DFT results

| Formula | Space group | Case | Functional | Remark | Result |
|---|---|---|---|---|---|
| orthorhombic RuAg₂Zn₅ | Fmmm | neutral vacancy on the Ag sublattice, 32-atom supercell | HSE12 | - | density of states within about 0.4 eV of the Fermi level 0.234 states/eV per atom |
| hexagonal Sr₆RhGa₂ | P-62m | (10-10) surface, 15.3 Å thick film | r2SCAN meta-GGA | - | mean distance to the nearest neighbour 3.192 Å; distance between the film's outermost nuclei 15.27 Å; shortest distance between two atoms 2.996 Å |
| Rb2PdH2 | I4/mmm | (001) surface, 19.0 Å film | HISS | - | ionization energy 2.28 eV |
| TiRuRhZn | - | (110)-oriented slab, approx. thickness 8 Å, Ni instead of the outermost Rh | DFT (PBEsol) | - | mean distance to the nearest neighbour 2.470 Å; height between the outermost atoms 6.710 Å; distance from a replaced site to the nearest atom of the rest of the film 2.438 Å |
| tetragonal Cd₂SnPbP₄ | I-4 | - | r2SCAN meta-GGA | - | calculated band gap 0.22 eV |
| KNaZnSe₂ | - | (001)-oriented slab, ~8 Å thick, indexed on the ordered crystal's axes | HSE06 hybrid DFT | - | calculated band gap 2.88 eV |
| cubic PtAg₃ | Pm-3m | substitutional Mo on the Pt site, with 11.1% molybdenum | PBEsol+DMFT | - | largest lasting moment of a d shell in the paramagnet 3.754 μB; largest instantaneous moment of a d shell 3.922 μB |
| orthorhombic Ba₄BiTeO | Cmcm | neutral vacancy on the Ba sublattice (13-fold site), 28-atom cell, chemical potentials of the pure elements | HSE06 hybrid DFT | doubtful: it includes the strain energy of another functional's geometry | formation energy 0.34 eV |
| trigonal SrSiV₂O₈ | P-3 | neutral vacancy on the O sublattice (3-fold site), 36-atom supercell | r2SCAN meta-GGA | doubtful: the result may have an error that comes from the set-up or the analysis | largest spin moment on one atom 0.715 μB |
| trigonal W₃VS₄Te₄ | P3m1 | substitutional As on the Te site (site 2 of 4), substituted fraction x = 1/16 | PBEsol+DMFT | - | largest lasting moment of a d shell in the paramagnet 0.800 μB; largest instantaneous moment of a d shell 2.031 μB |
| tetragonal Sc₃Rh₂Ag | P4/mmm | (110) surface, 4.5 Å thick film | BEEF-vdW | doubtful: it includes the strain energy of another functional's geometry | surface energy 1.27 J/m² |
| TiPt₄ | - | (001)-oriented slab, thickness: approx. 14 Å, indexing: ordered cell, substitution: Ir for outermost Pt | DFT-LDA | - | work function 4.57 eV |